Simulation summary

Ag1 Br6 Cu1 Ir1 (space group R3, No. 146)
functional: r2SCAN+D3(BJ)-ATM
remark: doubtful: it includes the strain energy of another functional's geometry
alloy formation enthalpy from the R3̄ parent compounds Ag₂IrBr₆ and Cu₂IrBr₆: -0.221 meV atom⁻¹